DFT results

α-cristobalite SiO$_{2}$(101) slab bearing 4.9 single silanols (≡Si-OH) per square nanometer of surface, band of the Si-O stretch of OH bonded to Si (one mode per cell) at the reacting site after the step O-Hf(C5H5)(NMe2)(OH)* + H2O → O-Hf(C5H5)(OH)2* + HNMe2 (earlier: HfCp(NMe2)3 binds at O-H and loses NMe2 as HNMe2, then H2O replaces the grafted group's NMe2 with OH, releasing HNMe2), slab model with a cell area of 1.6 nm²
functional: rev-vdW-DF2
remark: such values missed their lab check in r2SCAN+rVV10; the product may have lower forms
harmonic wavenumber: 916 cm-1